Within DFT (LDA), rhombohedral CaCdO2 [No. 166] is found to have an elastic constant C13 of 93.26 GPa, an elastic constant C33 of 210.7 GPa, an elastic constant C44 of 54.72 GPa, a Poisson's ratio (Hill average) of 0.309, a longitudinal speed of sound in a polycrystal of 6.098 km/s and a transverse speed of sound in a polycrystal of 3.207 km/s.

Within DFT-r2SCAN, orthorhombic InGaAl2P4 [No. 38] is found to have a longest distance from Al to its first shell of neighbours of 2.413 Å.

orthorhombic BiSbOS2 [No. 46] was studied in DFT-PBEsol, where its electron effective mass equals 0.33 electron masses.

orthorhombic Co3Al2Ge2 [No. 71] was studied in DFT-PBEsol, where its elastic Debye temperature equals 511.5 K.

Within DFT-PBEsol, rhombohedral Sr2HgO3 [No. 166] is found to have a static dielectric constant of 11.

Within BLYP, tetragonal CsSrBi [No. 129] is found to have a computed band gap of 0.7 eV.

When unstrained BaO (Fm-3m) is measured, the band gap is 4.2 eV (single crystal). rock-salt barium oxide (+1% biaxial strain in the (001) plane, other dimensions held) was studied in DFT-HSE06, where its computed band gap equals 3.3 eV.

rhombohedral Sn2SiGeSe6 [No. 146] was studied in MACE-MPA-0 (machine-learned potential), where its shear modulus (Hill average) equals 14.42 GPa, its Young's modulus (Hill average) equals 39.28 GPa, its highest zone-centre vibration of the computed cell equals 227.3 cm⁻¹, its energy of mixing from SnGeSe3 and SnSiSe3 in the R-3 structure equals 6.396 meV/atom, its Poisson's ratio (Hill average) equals 0.361 and its longitudinal speed of sound in a polycrystal equals 3.546 km/s.